revPBE gives the (110) surface of zinc-blende InSb (F-43m) (11.7 Å film) (remark: doubtful: it includes the strain energy of another functional's geometry) a surface formation energy of 0.29 J/m2.
r²SCAN gives the CuYAs2(100) surface (P4/nmm) (slab thickness = 7.7 Å) a work function of 4.00 eV.
MACE-MPA-0 (machine-learned potential) gives a neutral Ar interstitial in KBiS2 (R-3m) (28-atom cell, from the pure elements) a ΔE_f of 1.07 eV.
r²SCAN predicts that the B19 PtTi(100) surface (slab thickness = 11.4 Å) (remark: doubtful: it includes the strain energy of another functional's geometry) has a surface formation energy of 1.94 J/m2.
PBE+D4+SOC gives AlGaIn2Se6 (R3) a ΔE_f of -0.54 eV per atom.
PBEsol gives the ferroelectric orthorhombic ZrO2(100) surface (slab thickness = 5.3 Å) an ionization potential (IP) of 7.42 eV.
PBE predicts that WTiN2 (Imm2) has an electronic density of states near the Fermi level (within about 0.4 eV) of 0.092 states/eV per atom.
rigid-ion Morse (force field) predicts that SiGe3O8 (P-4m2) (remark: doubtful: the cell and its end members may not have kept one structure) has an energy of mixing ΔE_mix (reference states: SiO2 and GeO2, both in space group Fd-3m) of 7.211 meV per atom.
PBE predicts that the neutral point defect Cu_{In} in GaInCu2O4 (P-6m2) (periodic cell with 48 atoms) has a net spin magnetic moment per cell of 2 Bohr magnetons and a largest single-site spin moment (m_max) of 0.780 Bohr magnetons.
PBEsol gives the point defect B_{Ge} in rutile GeO2 (P4_2/mnm) (on 1 of 8 sublattice sites) (remark: doubtful: it includes the strain energy of another functional's geometry) a substitution energy E_sub of 1.74 eV.
PBEsol predicts that Al3Ga4BN4As4 (P3m1) has a V/N of 15.5 Å3/atom.
RPBE predicts that the HfTi2CN2(010) surface (Imm2) (slab thickness = 8.7 Å) has an electronic density of states near the Fermi level (within about 0.2 eV) of 0.282 states/eV per atom.